formula, system, method, remark, result
normal-density amorphous SiO2 generated by bond switching, "reaction Si-O + HF → Si-F + H-O of one molecule with one Si-O bond, single typical site, bond length 1.61 Å, target Si coordination: 4 O, leaving O coordination: 2 Si, bond angle at O: 141°, molecule alongside but not yet reacted", r²SCAN+rVV10, the glass is a bond-switching model, attacked-Si Bader charge 3.27 e; AIM charge on the departing oxygen atom -1.63 e; Bader charge of the fluorine from the molecule -0.79 e; Bader charge on the transferred H atom 0.76 e
amorphous SiO2 containing one OH for every six silicon atoms (simulated as Si36O75H6), "reaction Si-OH + HCl → Si-Cl + H2O of one molecule with one Si-OH bond, at one 1.62 Å bond picked as typical, with the attacked Si bonded to 4 O, and the leaving O to 1 H and 1 Si at an angle of 114° to the bond, at the transition state", r²SCAN+rVV10, the glass is a bond-switching model; the highest of 2 saddles, attacked-Si Bader charge 3.16 e; AIM charge on the departing oxygen atom -1.28 e; Bader charge of the chlorine from the molecule -0.74 e; Bader charge on the transferred H atom 0.62 e
organosilicate glass (SiCOH) with CH2 as a quarter of its bridges (modelled as Si32C16O48H32), "reaction Si-C + HCl → Si-Cl + H-C of one molecule with one Si-C bond, at one 1.84 Å bond picked as typical, with the attacked Si bonded to 3 O and 1 C, and the leaving C to 2 H and 2 Si at angles of 105°, 106° and 132° to the bond, in the product", r²SCAN+rVV10, the glass is a bond-switching model, attacked-Si Bader charge 3.20 e; AIM charge on the departing carbon atom -0.72 e; Bader charge of the chlorine from the molecule -0.77 e; Bader charge on the transferred H atom 0.01 e
hydrogenated amorphous silicon nitride (SiN:H) with 20% H (modelled as Si44N62H26), "reaction Si-N + HF → Si-F + H-N of one molecule with one Si-N bond, at one 1.79 Å bond picked for a low transition state, with the attacked Si bonded to 1 H and 3 N, and the leaving N to 1 H and 2 Si at angles of 109° and 136° to the bond, before the molecule comes", r²SCAN+rVV10, the glass is a bond-switching model, attacked-Si Bader charge 3.00 e; AIM charge on the departing nitrogen atom -1.95 e
hydrogenated amorphous silicon carbonitride (SiCN:H) with 39% H (modelled as Si36N22C28H54), "reaction Si-H + NH3 → Si-NH2 + H2 of one molecule with one Si-H bond, at one 1.5 Å bond picked for a low transition state, with the attacked Si bonded to 2 H, 1 N and 1 C, and the leaving H to 1 Si, before the molecule comes", r²SCAN+rVV10, the glass is a bond-switching model, attacked-Si Bader charge 2.79 e; AIM charge on the departing hydrogen atom -0.68 e
a-Si4O5N2, "reaction Si-O + H2O → Si-OH + H-O of one molecule with one Si-O bond, at the saddle point for cleaving one typical 1.62 Å bond of a 124° Si–O–Si bridge, attacked Si center with 3 O and 1 N ligands, leaving O linked to 2 Si", r²SCAN+rVV10, a learned potential made the glass; the attacked bond doesn't fully break; a higher saddle may lie on the way, attacked-Si Bader charge 3.24 e; AIM charge on the departing oxygen atom -1.54 e; Bader charge of the oxygen from the molecule -1.45 e; Bader charge on the transferred H atom 0.69 e
Si40O40N18C10H14 model of amorphous SiOCN with 11 at.% hydrogen, "reaction Si-C + H2 → Si-H + H-C of one molecule with one Si-C bond, at one 1.93 Å bond picked as typical, with the attacked Si bonded to 1 O, 1 N and 2 C, and the leaving C to 4 Si at angles of 102°, 107° and 113° to the bond, at the transition state", r²SCAN+rVV10, the glass is a bond-switching model; other bonds change too, attacked-Si Bader charge 2.95 e; AIM charge on the departing carbon atom -2.43 e; atoms-in-molecules (AIM) net charge of the molecule's attacking hydrogen -0.51 e; Bader charge on the transferred H atom 0.08 e
amorphous Si42C10O64 cell representing H-free SiOC with 9 at.% C, "reaction Si-C + HF → Si-F + H-C of one molecule with one Si-C bond, at one 1.98 Å bond picked for a low product, with the attacked Si bonded to 3 O and 1 C, and the leaving C to 4 Si at angles of 108°, 108° and 120° to the bond, at the transition state", r²SCAN+rVV10, the glass is a bond-switching model, attacked-Si Bader charge 3.05 e; AIM charge on the departing carbon atom -2.64 e; Bader charge of the fluorine from the molecule -0.78 e; Bader charge on the transferred H atom 0.63 e
organosilicate glass (SiCOH) with two methyl groups to three Si (modelled as Si27C18O45H54), "reaction Si-O + H2O → Si-OH + H-O of one molecule with one Si-O bond, at one 1.63 Å bond picked for a low transition state, with the attacked Si bonded to 4 O, and the leaving O to 2 Si at an angle of 126° to the bond, at the transition state", r²SCAN+rVV10, the glass is a bond-switching model, attacked-Si Bader charge 3.26 e; AIM charge on the departing oxygen atom -1.57 e; Bader charge of the oxygen from the molecule -1.41 e; Bader charge on the transferred H atom 0.67 e
"amorphous Si40C44H60 (SiC:H, [H] = 42 at.%)", "reaction Si-Si + HCl → Si-Cl + H-Si of one molecule with one Si-Si bond, at one 2.39 Å bond picked as typical, with the attacked Si bonded to 1 H, 2 C and 1 Si, and the leaving Si to 2 C and 2 Si at angles of 95°, 115° and 130° to the bond, with the molecule beside it, before it reacts", r²SCAN+rVV10, the glass is a bond-switching model, attacked-Si Bader charge 2.02 e; AIM charge on the departing silicon atom 1.65 e; Bader charge of the chlorine from the molecule -0.32 e; Bader charge on the transferred H atom 0.30 e
"SiN:H (Si-rich, amorphous, H content 13 at.%, model Si52N56H16)", "reaction Si-H + H2O → Si-OH + H2 of one molecule with one Si-H bond, at one 1.48 Å bond picked as typical, with the attacked Si bonded to 1 H, 2 N and 1 Si, and the leaving H to 1 Si, with the molecule beside it, before it reacts", r²SCAN+rVV10, the glass is a bond-switching model, attacked-Si Bader charge 2.04 e; AIM charge on the departing hydrogen atom -0.66 e; Bader charge of the oxygen from the molecule -1.28 e; Bader charge on the transferred H atom 0.61 e
fluorinated silicate glass (SiOF) containing 7 at.% F (Si36F8O68 cell), "reaction Si-O + H2 → Si-H + H-O of one molecule with one Si-O bond, at a single typical bond 1.62 Å long, where the attacked silicon has 4 Si–O bonds and the leaving oxygen has 2 O–Si bonds 128° apart, ahead of the molecule's arrival", r²SCAN+rVV10, the glass is a bond-switching model, attacked-Si Bader charge 3.27 e; AIM charge on the departing oxygen atom -1.63 e
organosilicate glass (SiCOH) with one methyl group to each Si (modelled as Si22C22O33H66), "reaction Si-O + HCl → Si-Cl + H-O of one molecule with one Si-O bond, at one 1.63 Å bond picked as typical, with the attacked Si bonded to 3 O and 1 C, and the leaving O to 2 Si at an angle of 145° to the bond, with the molecule beside it, before it reacts", r²SCAN+rVV10, the glass is a bond-switching model, attacked-Si Bader charge 3.16 e; AIM charge on the departing oxygen atom -1.64 e; Bader charge of the chlorine from the molecule -0.42 e; Bader charge on the transferred H atom 0.39 e
non-crystalline SiOₓ of composition x = 1.75 (Si40O70 cell), "reaction Si-Si + HF → Si-F + H-Si of one molecule with one Si-Si bond, at one 2.38 Å bond picked as typical, with the attacked Si bonded to 3 O and 1 Si, and the leaving Si to 3 O and 1 Si at angles of 109°, 110° and 117° to the bond, with the molecule beside it, before it reacts", r²SCAN+rVV10, the glass is a bond-switching model, attacked-Si Bader charge 2.59 e; AIM charge on the departing silicon atom 2.33 e; Bader charge of the fluorine from the molecule -0.78 e; Bader charge on the transferred H atom 0.74 e
amorphous Hf2Si2O5N2, "reaction Si-N + H2O → Si-OH + H-N of one molecule with one Si-N bond, at one 1.69 Å bond picked as typical, with the attacked Si bonded to 3 O and 1 N, and the leaving N to 2 Si and 1 Hf at angles of 121° and 139° to the bond, with the molecule beside it, before it reacts", r²SCAN+rVV10, a learned potential made the glass; other bonds change too, attacked-Si Bader charge 3.20 e; AIM charge on the departing nitrogen atom -2.10 e; Bader charge of the oxygen from the molecule -1.29 e; Bader charge on the transferred H atom 0.63 e
hydrogenated amorphous silicon carbonitride (SiCN:H) with 21% H (modelled as Si46N32C26H28), "reaction Si-N + H2O → Si-OH + H-N of one molecule with one Si-N bond, at one 1.79 Å bond picked as typical, with the attacked Si bonded to 3 N and 1 C, and the leaving N to 3 Si at angles of 116° and 120° to the bond, with the molecule beside it, before it reacts", r²SCAN+rVV10, the glass is a bond-switching model, attacked-Si Bader charge 3.02 e; AIM charge on the departing nitrogen atom -2.29 e; Bader charge of the oxygen from the molecule -1.27 e; Bader charge on the transferred H atom 0.63 e
amorphous SiOₓ with x = 1.5 (modelled as Si44O66), "reaction Si-O + H2O → Si-OH + H-O of one molecule with one Si-O bond, at one 1.64 Å bond picked for a low transition state, with the attacked Si bonded to 3 O and 1 Si, and the leaving O to 2 Si at an angle of 141° to the bond, with the molecule beside it, before it reacts", r²SCAN+rVV10, the glass is a bond-switching model, attacked-Si Bader charge 2.18 e; AIM charge on the departing oxygen atom -1.64 e; Bader charge of the oxygen from the molecule -1.25 e; Bader charge on the transferred H atom 0.61 e
amorphous SiBCN with 8% H (modelled as Si28B24N54C8H10), "reaction Si-N + H2 → Si-H + H-N of one molecule with one Si-N bond, at one 1.74 Å bond picked as typical, with the attacked Si bonded to 4 N, and the leaving N to 1 B and 2 Si at angles of 116° and 121° to the bond, at the transition state", r²SCAN+rVV10, the glass is a bond-switching model; other bonds change too; the attacked bond doesn't fully break, attacked-Si Bader charge 3.08 e; AIM charge on the departing nitrogen atom -2.12 e; atoms-in-molecules (AIM) net charge of the molecule's attacking hydrogen -0.57 e; Bader charge on the transferred H atom 0.38 e
borophosphosilicate glass with three B and two P to 14 Si (modelled as Si28B6P4O75), "reaction Si-O + H2 → Si-H + H-O of one molecule with one Si-O bond, at one 1.62 Å bond picked for a low product, with the attacked Si bonded to 4 O, and the leaving O to 1 B and 1 Si at an angle of 121° to the bond, in the product", r²SCAN+rVV10, the glass is a bond-switching model; other bonds change too, attacked-Si Bader charge 3.10 e; AIM charge on the departing oxygen atom -1.44 e; atoms-in-molecules (AIM) net charge of the molecule's attacking hydrogen -0.62 e; Bader charge on the transferred H atom 0.65 e
a-Si2N2O, "reaction Si-O + NH3 → Si-NH2 + H-O of one molecule with one Si-O bond, single representative site, Si-O length 1.64 Å, attacked Si coordination 1 O + 3 N, leaving O coordination 2 Si, Si-O-Si angle 114 deg, intact molecule beside the bond", r²SCAN+rVV10, a learned potential made the glass; other bonds change too, attacked-Si Bader charge 3.14 e; AIM charge on the departing oxygen atom -1.63 e; Bader charge of the nitrogen from the molecule -1.37 e; Bader charge on the transferred H atom 0.46 e